Simulation summary

When S (Fddd) is measured, the band gap is 2.65 eV (direct). When trigonal sulfur [P3121] is calculated with GW (G0W0 from PBE), the computed band gap is 3.06 eV.

We ran LDA on orthorhombic Al2Ga2PN3 [Fmm2] and found that its computed band gap is 1.11 eV.

We ran revPBE on y-yttrium disilicate (uniaxial strain ∥ [100]: +1%) and found that its computed band gap is 5.48 eV.

We ran HSE06@PBE on monoclinic Al2LuLaO6 [Pm] and found that its computed band gap is 3.85 eV.